Sn8Cu2AuIn (I4/mmm) was studied in PBEsol, where its DOS near E_F (about ±0.4 eV) equals 0.439 states/eV per atom. Within r²SCAN, SrPb3O4 (Pm) (remark: doubtful: it includes the strain energy of another functional's geometry) is found to have a heat of formation of -1.72 eV/atom. LuLaH4 (P4/nmm) ((2,2) superlattice) was studied in PBEsol+SOC, where its computed band gap E_g equals 0.00 eV. Within GW (G0W0@r2SCAN), PdNa2ClBr3 (Amm2) is found to have a computed E_g (direct) of 3.070 eV. Within HSE06, RhSn2 (Fm-3m) (on the lattice of PtSn2) is found to have a computed band gap E_g of 0.00 eV. When unstrained RhSn2 (C16, I4/mcm) is measured, the band gap is 0 eV (a metal, no gap). Within r²SCAN, Hf2TaIr (P4/mmm) is found to have a ρ of 16.34 g/cm³, a ⟨d_NN⟩ of 2.859 Å, a cell length a of 3.269 Å, a c lattice constant of 6.944 Å and an average of the 8 shortest interatomic distances from the Ir site of 2.826 Å. rock-salt magnesium oxide was studied in PBEsol, where its incompressibility equals 161 GPa. When it is measured, the bulk modulus is 162.8 GPa (periclase, 298 K, adiabatic, Voigt-Reuss-Hill average). LuK2RbBr6 (R3) was studied in r2SCAN+SOC, where its computed band gap E_g equals 5.11 eV. Within r²SCAN, B5N4As (I-4) is found to have a transverse sound velocity v_t of the polycrystalline aggregate of 8.114 km s⁻¹ and a Debye temperature derived from elastic moduli of 1367 K. Within PET-MAD-S 1.6 (machine-learned potential), AlGa3In3As7 (R3m) is found to have an isotropic shear modulus μ (Hill approximation) of 32.06 GPa, a Young's modulus (Voigt–Reuss–Hill average) of 81.58 GPa, a C11 of 106.5 GPa, a C12 of 37.94 GPa, a C13 of 31.97 GPa and a C33 of 121.3 GPa. Within HSE06+D3(BJ), orthorhombic silicon disulfide (Ibam) (under +1.8% shear between [100] and [010]) is found to have a computed E_g (direct) of 4.264 eV. MoLaN3 (Ama2) was studied in HSEsol, where its computed band gap E_g equals 1.81 eV. RuNi2Nb2Ti (I4/mmm) was studied in r²SCAN, where its computed band gap E_g equals 0.00 eV. strontium peroxide (Immm) (+2% uniaxial deformation along [100]) was studied in PBEsol, where its lowest Γ-point phonon frequency excluding acoustic modes (imaginary reported as negative) equals 172.8 1/cm. AgNb6Ta (Pm-3) was studied in HSE06 (remark: doubtful: the average over energy may be far from the value at the Fermi level itself, and can even change the other way), where its DOS near E_F (about ±0.2 eV) equals 1.164 states/eV per atom. Au2WNb2 (I4/mmm) was studied in r²SCAN, where its cell volume per atom equals 17.2 Å^3/atom. Bi2LuNaO6 (R3) was studied in r²SCAN, where its lowest Γ-point phonon frequency excluding acoustic modes (imaginary reported as negative) equals 106.6 1/cm. Within rMS-RPBEl, RhCu3 (Pmm2) is found to have a DOS near E_F (about ±0.2 eV) of 0.682 states/eV per atom. ordered AuBr0.5I0.5 (P-421m) (-1% uniaxial deformation along [110]) was studied in r2SCAN+D3(BJ), where its cell volume per atom equals 29.8 Å^3/atom. Ag2NiAl3 (P4/mmm) was studied in HSE06, where its incompressibility equals 109 GPa. HgCs2Br (Cmcm) was studied in LDA, where its lowest Γ-point phonon frequency excluding acoustic modes (imaginary reported as negative) equals 14.12 1/cm. Within r²SCAN, AlAu2 (C2/m) is found to have a DOS near E_F (about ±0.2 eV) of 0.229 states/eV per atom. Within AM05, Ru2C (Pnnm) is found to have a heat of formation of 0.30 eV/atom. Within PBEsol, MgCu2SbS4 (I-42m) is found to have an incompressibility of 69 GPa. V5NbHf2S12 (P1) ((001) plane strained biaxially by +3.6%, remaining dimensions unchanged) was studied in r²SCAN, where its computed band gap E_g equals 0.73 eV. Within LDA, CdLiNaO2 (P3m1) (+3% biaxial strain parallel to (11-20)) (remark: doubtful) is found to have a one-third of the trace of the high-frequency dielectric tensor of 4.783 and a direction-averaged n(0) of 2.187. Sc2RuNi (P4/mmm) was studied in SevenNet-0 (machine-learned potential), where its C44 equals 20.95 GPa, its Voigt-Reuss-Hill Poisson ratio ν_VRH equals 0.416, its aggregate compressional wave velocity V_P equals 4.882 km s⁻¹, its transverse sound velocity v_t of the polycrystalline aggregate equals 1.849 km s⁻¹ and its Debye temperature derived from elastic moduli equals 246.0 K. Within rev-vdW-DF2, MnMgSi (P4/nmm) is found to have a DOS near E_F (about ±0.4 eV) of 0.564 states/eV per atom, a spin polarization P close to the Fermi level of -9.27 % and a maximum atom-resolved spin moment of 1.736 μB. Within LDA, galena (lead sulfide) (-0.5% uniaxial deformation along [110]) is found to have a lowest Γ-point phonon frequency excluding acoustic modes (imaginary reported as negative) of 79.73 1/cm. Ti2V3C4 (C2/m) (at 12 GPa) was studied in SOGGA, where its DOS near E_F (about ±0.2 eV) equals 0.390 states/eV per atom. MoVSi3Ge (Cm) (+1.5% biaxial strain parallel to (100)) was studied in r²SCAN, where its distance from vanadium to the furthest atom in its first coordination sphere equals 2.653 Å and its (100) out-of-plane strain equals -0.572 %. Nowotny–Juza lithium zinc arsenide (external pressure of 6 GPa) was studied in PBEsol+D3(BJ), where its cell volume per atom equals 15.2 Å^3/atom.